Calculated properties

SevenNet-0 (machine-learned potential) gives BaCa2Zn11 (space group #71) a polycrystalline shear modulus in the Voigt-Reuss-Hill approximation of 8.18 GPa, a Young's modulus (Voigt–Reuss–Hill average) of 23.16 GPa, a highest Γ-point phonon frequency of the simulation cell of 179.9 1/cm, a ν_H of 0.416, a polycrystalline longitudinal elastic wave velocity v_l of 3.192 km s⁻¹ and a speed of sound (shear waves, polycrystal) of 1.211 km s⁻¹. PET-MAD-S 1.6 (machine-learned potential) predicts that BaSrSbCl (space group R3m) has a polycrystalline shear modulus in the Voigt-Reuss-Hill approximation of 13.66 GPa, a Young's modulus (Voigt–Reuss–Hill average) of 34.58 GPa, a ν_H of 0.266, a polycrystalline longitudinal elastic wave velocity v_l of 3.194 km s⁻¹, a speed of sound (shear waves, polycrystal) of 1.804 km s⁻¹ and a Debye temperature (elastic) of 178.0 K. DFT-PBEsol gives ordered In0.6Ga0.4As0.2Sb0.8 (space group #8) a polycrystalline shear modulus in the Voigt-Reuss-Hill approximation of 25.16 GPa, a Young's modulus (Voigt–Reuss–Hill average) of 64.28 GPa, a ν_H of 0.277, a calculated Vickers hardness (empirical relation) of 3.799 GPa, a polycrystalline longitudinal elastic wave velocity v_l of 3.803 km s⁻¹ and a speed of sound (shear waves, polycrystal) of 2.111 km s⁻¹. MACE-MPA-0 (machine-learned potential) gives NiAg2Cu2Ir2 (space group #8) a polycrystalline shear modulus in the Voigt-Reuss-Hill approximation of 49.17 GPa, a Young's modulus (Voigt–Reuss–Hill average) of 134.0 GPa, a highest Γ-point phonon frequency of the simulation cell of 201.3 1/cm, a ν_H of 0.363, a polycrystalline longitudinal elastic wave velocity v_l of 4.178 km s⁻¹ and a speed of sound (shear waves, polycrystal) of 1.938 km s⁻¹. MACE-MPA-0 (machine-learned potential) gives Mg2Y2Ag3Au (space group #107) a polycrystalline shear modulus in the Voigt-Reuss-Hill approximation of 25.16 GPa, a Young's modulus (Voigt–Reuss–Hill average) of 65.60 GPa, a highest Γ-point phonon frequency of the simulation cell of 197.8 1/cm, an excess enthalpy over a mechanical mixture of P4/mmm MgYAu2 and P4/mmm MgYAg2 of -6.366 meV atom⁻¹, a ν_H of 0.304 and a polycrystalline longitudinal elastic wave velocity v_l of 3.500 km s⁻¹. EAM (force field) gives Fe4Pd5 (space group #139) a polycrystalline shear modulus in the Voigt-Reuss-Hill approximation of 56.21 GPa, a Young's modulus (Voigt–Reuss–Hill average) of 152.8 GPa, a C11 of 276.9 GPa, a C12 of 101.2 GPa, a C13 of 158.9 GPa and a C33 of 229.9 GPa. PET-OMat-S (machine-learned potential) gives CuAg3Hf2P4 (space group Cm) a polycrystalline shear modulus in the Voigt-Reuss-Hill approximation of 40.37 GPa, a Young's modulus (Voigt–Reuss–Hill average) of 106.6 GPa, a highest Γ-point phonon frequency of the simulation cell of 342.8 1/cm, a ν_H of 0.321, a polycrystalline longitudinal elastic wave velocity v_l of 4.372 km s⁻¹ and a speed of sound (shear waves, polycrystal) of 2.246 km s⁻¹. DFT (LDA) gives SnSO (space group Imma) a polycrystalline shear modulus in the Voigt-Reuss-Hill approximation of 36.80 GPa, a Young's modulus (Voigt–Reuss–Hill average) of 92.02 GPa, a ν_H of 0.250, a polycrystalline longitudinal elastic wave velocity v_l of 4.668 km s⁻¹, a speed of sound (shear waves, polycrystal) of 2.694 km s⁻¹ and a Debye temperature (elastic) of 338.5 K. MACE-MPA-0 (machine-learned potential) gives Gd2Pd6In (space group P-3m1) a polycrystalline shear modulus in the Voigt-Reuss-Hill approximation of 22.62 GPa, a Young's modulus (Voigt–Reuss–Hill average) of 62.89 GPa, a C11 of 166.8 GPa, a C12 of 70.67 GPa, a C13 of 72.49 GPa and a C33 of 110.2 GPa. SevenNet-0 (machine-learned potential) predicts that Hf3Co2Ga4 (space group #174) (remark: doubtful: it relaxed to a cell whose proportions differ from the given one's by over 8%) has a polycrystalline shear modulus in the Voigt-Reuss-Hill approximation of 19.02 GPa, a Young's modulus (Voigt–Reuss–Hill average) of 54.21 GPa, a C11 of 158.3 GPa, a C12 of 112.3 GPa, a C13 of 117.0 GPa and a C33 of 116.4 GPa. PET-OMat-S (machine-learned potential) gives RuCu5 (space group #6) a polycrystalline shear modulus in the Voigt-Reuss-Hill approximation of 54.55 GPa, a Young's modulus (Voigt–Reuss–Hill average) of 146.9 GPa, a ν_H of 0.346, a polycrystalline longitudinal elastic wave velocity v_l of 4.957 km s⁻¹, a speed of sound (shear waves, polycrystal) of 2.404 km s⁻¹ and a Debye temperature (elastic) of 348.6 K. MACE-MPA-0 (machine-learned potential) predicts that FeCoNi2Pt4 (space group I4/mmm) has a polycrystalline shear modulus in the Voigt-Reuss-Hill approximation of 91.95 GPa, a Young's modulus (Voigt–Reuss–Hill average) of 242.7 GPa, a highest Γ-point phonon frequency of the simulation cell of 239.8 1/cm, a ν_H of 0.320, a polycrystalline longitudinal elastic wave velocity v_l of 4.747 km s⁻¹ and a speed of sound (shear waves, polycrystal) of 2.443 km s⁻¹.